First-principles data

Compound & Case & Functional & Remark & Log10 of the reaction probability per collision from the gas (300 °C, if the layer doesn't block it) \\
\hline
breakup of surface-bound HCOOH into adsorbed HCO and OH fragments on the (110) face of molybdenum already carrying 1.8 CH$_2$CHCHCH$_2$ per square nanometer & surface cell area 1.12 nm² & harmonic transition-state theory on optB88-vdW//rev-vdW-DF2 & the same calculation in rev-vdW-DF2 missed its lab check on clean surfaces' barriers; the layer has a lower arrangement that the search missed; any barrier to entering the layer is left out & 0.0 \\